Simulation summary

Crystal & Case & Method & Length of the Ga-Cl bond before it breaks [Å] \\
\hline
otherwise clean GaP(110) & reaction Cl* → Cl(g) (desorption of a radical) at a surface Ga atom, a neighbouring P bears nothing, 1.25 nm² cell & r2SCAN+rVV10 & 2.17 \\